DFT results

With PBEsol, we obtain for LaFeO3 in P3m1 (remark: doubtful) an electron effective mass of 4.33 m_e. Calculations on Br1 P1 V2 in Amm2, No. 38 with vdW-DF (remark: doubtful: it includes the strain energy of another functional's geometry) yield a formation energy of -0.5 eV/atom.